Calculated properties

| compound | space group | method | result |
|---|---|---|---|
| TaV2S5Se | P3m1 | PBEsol+DMFT | calculated E_g 0.00 eV |
| HfV2WN4 | Pmm2 | r²SCAN | mass density 11.11 g/cm³; avg. NN distance r_NN 2.108 Å; lattice parameter along the a axis 2.881 Å; cell length b 5.432 Å; cell parameter along the c axis 4.968 Å; avg. NN distance at the V site (6 neighbors) 2.146 Å |
| alpha-BaHfP2O8 | - | GGA-PBEsol | volume per atom 14.8 Å³/atom |
| Au2Cu3In | P-6m2 | HSE | volume per atom 16.1 Å³/atom |